Crystal & Space group & Case & Functional & Remark & Result \\
\hline
beta-Si3N4 & P63/m & Ti on Si's site & r2SCAN with HSE06 band edges & - & acceptor ionization energy (−/0) 3.90 eV; (−/0) CTL below the CBM 1.87 eV; (2−/−) CTL above the VBM 5.44 eV; (2−/−) CTL below the CBM 0.33 eV \\
HfZrO4 & Pc & F on O's site next to W on Hf's site, an ordered alloy & HSE06 hybrid DFT & some electrons of F_O–W_Hf(-2) may be the host's own; some electrons of F_O–W_Hf(-5) may be the host's own; F_O–W_Hf(-5) may not be converged & (5−/2−) CTL above the VBM 5.20 eV; (5−/2−) CTL below the CBM 0.38 eV \\
MgHgSe2 & P-4m2 & Hg vacancy & HSE06 hybrid DFT & further charges may be stable & (0/2+) CTL above the VBM 0.51 eV; (0/2+) CTL below the CBM 1.00 eV; (2−/0) CTL above the VBM 0.87 eV; (2−/0) CTL below the CBM 0.64 eV \\
ε-bismuth trioxide & - & lead atom occupying a bismuth lattice site (PbBi) & HSE06 hybrid DFT & - & (−/+) CTL above the VBM 0.89 eV; (−/+) CTL below the CBM 2.39 eV \\